rhombohedral Ba₃GeO₄ [R3m], (11-20) surface plane / RPBE / adsorption energy of O by RPBE: -0.64 eV
rhombohedral Ba₂YBiO₆ [R-3] / DFT-HSE06 / magnetic moment: 0.00 μB/atom
orthorhombic CdBeTe₂ [Pmc2₁] / r2SCAN+rVV10 / formation energy: -0.45 eV/atom
VW8In [R3m] / DFT-r2SCAN / density: 16.93 g/cm³ / energy above competing phases: 158 meV/atom / cohesive energy: 6.97 eV/atom / states at Fermi level: 0.37 per eV per atom
tetragonal Co₂GaO₆ [P4₂/mnm] / DFT-r2SCAN / largest atomic moment: 0.76 μB / magnetisation: 0.43 T / size of the spin polarisation at Fermi level: 100 % / lead of parallel spins over the best other order: 33 meV per magnetic atom
BaLa3Ru7IrB8 [P-1] / DFT-r2SCAN / Young's modulus: 157 GPa
cubic Ba₃MgSi₂O₈ [Fd-3] / DFT-r2SCAN / volume: 16.7 Å³/atom
RbMoSbO6 [Ima2] / DFT-r2SCAN / volume: 15.3 Å³/atom
monoclinic CdAl₃SiP₅ [P2₁] / DFT-r2SCAN / bulk modulus: 87 GPa
Sc4Hf3ZrFe16 [Cmm2], (111) surface / DFT-r2SCAN / surface energy: 2.42 J/m2
rhombohedral HfV₂O₇ [R-3m] / DFT-HSE06 / computed band gap: 4.04 eV
rhombohedral Ti₃Pt₄C₂ [R-3m] / DFT-r2SCAN / formation energy: -0.63 eV/atom
Nd2O3 [Ia-3], (111) surface / DFT-r2SCAN (remark: 4f levels left out) / ionization potential: 5.31 eV
BaNd4Os5Si15 [I4], (312) surface / DFT-r2SCAN / surface energy: 1.43 J/m2
orthorhombic BaMg₂Pd [Cmcm] / DFT-r2SCAN / shear modulus: 18 GPa / Young's modulus: 45 GPa
RaTiO3 [P63/mmc], (10-13) surface / r2SCAN+rVV10 (remark: may be polar) / surface energy: 1.38 J/m2
Lu3Pd5 [Cmcm], (112) surface / r2SCAN+rVV10 / work function: 3.60 eV
BaSnSeS [P21/c] / DFT-HSE06 / computed band gap: 2.07 eV
orthorhombic YF₃, (010) surface plane / band alignment in G0W0 (on r2SCAN's bands) / ionisation energy by G0W0 at the most stable face: 12.06 eV / electron affinity by G0W0 at the most stable face: -0.27 eV
cubic Y₂RuIr [Fm-3m] / DFT-r2SCAN / volume: 19.7 Å³/atom
triclinic K₆LiAl₃Ge₂O₁₂ [P1], (111) surface plane / DFT-r2SCAN (remark: may be polar) / surface energy: 0.90 J/m2
hexagonal NiZn₃ [P6₃/mmc] / DFT-r2SCAN / computed band gap: 0.00 eV
Al3VO6 [R3] / SCAN / density: 4.27 g/cm³
litharge (PbO) / the study of doping limits (r2SCAN+rVV10, against HSE06's band edges) / p-type doping limit above the valence-band top: 0.04 eV / n-type doping limit below the conduction-band bottom: -0.58 eV
K2NiF4-type Ca2GeO4 [I4/mmm] / DFT-r2SCAN / magnetic moment: 0.00 μB/atom
BaLaBiZnO6 [Pc] / DFT-r2SCAN / binding energy of a hydrogen-like donor: 16.0 meV / orbital radius of a hydrogen-like donor: 19.1 Å / static permittivity that screens a point charge: 23.3
rhombohedral Pb₂₆NiS₂₇ [R3m] / r2SCANh / computed band gap: 1.02 eV
triclinic Y₂Ti(AsF₆)₄F₆ [P-1] / DFT-r2SCAN / density: 3.51 g/cm³ / energy above competing phases: 2 meV/atom / cohesive energy: 4.28 eV/atom
monoclinic K₂GeSe₃ [P2₁/c] / r2SCAN+rVV10, without spin-orbit coupling, at 300 K / density-of-states mass of the electrons: 0.61 mₑ / density-of-states mass of the holes: 3.23 mₑ
orthorhombic ScHf₂NbC₃N [Pmma] / DFT-r2SCAN / magnetic moment: 0.00 μB/atom
tetragonal CuGa₃As₂Te₂ [P-4m2] / r2SCAN+rVV10 / bulk modulus: 66 GPa
Na4Al3Ge3HO12 [P-43n] / DFT-HSE06 / computed least direct gap: 4.78 eV / computed band gap with spin-orbit coupling: 4.78 eV